Simulation summary

## amorphous multicomponent oxide with In, Ga and Zn cations in a mole ratio of 1:2:1, H atom (neighbours Zn at 1.71 Å (which has 3 O), In at 1.98 Å (4 O); nearest O at 2.72 and 2.80 Å) at an O vacancy holding one H (charge 0; as H on metal; the missing O was bonded to 1 In, 1 Ga and 1 Zn; nearest metals Zn at 1.7 Å, Ga at 2.0 Å, In at 2.6 Å, Ga at 3.1 Å and Ga at 3.3 Å)
r²SCAN results
remark: not checked against measurements; a learned potential made the glass; it may ionize in a larger cell; this form is never the stable one in HSE06
¹H isotropic hyperfine coupling constant: 93 MHz
smallest-magnitude eigenvalue of the ¹H hyperfine matrix: 85.0 MHz
intermediate-magnitude principal value of the ¹H hyperfine tensor: 86.0 MHz
principal ¹H hyperfine coupling constant of greatest magnitude: 107 MHz

## amorphous Ga2O3, H that isn't a hydroxyl's at an O vacancy holding one H (charge 0; with one electron trapped on metals)
r²SCAN results
remark: not checked against measurements; a learned potential made the glass; such forms are almost never the stable ones; some sites may ionize in a larger cell
¹H hyperfine Fermi contact term (33-site average): 67 MHz
lowest ¹H A_iso among 33 sites: -35 MHz
max. a_iso(¹H) over 33 sites: 319 MHz
1σ spread in A_iso(¹H) across 33 sites: 82 MHz
A_iso, ¹H (mean, 11 sites bonded to 1 Ga): 88 MHz
A_iso, ¹H (mean, 19 sites bonded to 2 Ga): 51 MHz

## amorphous InGaZnO4 with a low mass density of 5.24 g cm⁻³, H atom (neighbours Zn at 1.72 Å (which has 3 O), In at 1.91 Å (3 O); nearest O at 2.70 and 2.79 Å) at an O vacancy holding one H (charge 0; as H on metal; the missing O was bonded to 1 In, 1 Ga and 1 Zn; nearest metals In at 1.5 Å, Ga at 1.8 Å, Zn at 2.2 Å, Zn at 3.4 Å and Zn at 3.5 Å)
r²SCAN results
remark: not checked against measurements; a learned potential made the glass; this form is never the stable one in HSE06
¹H isotropic hyperfine coupling constant: 352 MHz
smallest-magnitude eigenvalue of the ¹H hyperfine matrix: 350 MHz
intermediate-magnitude principal value of the ¹H hyperfine tensor: 352 MHz
principal ¹H hyperfine coupling constant of greatest magnitude: 355 MHz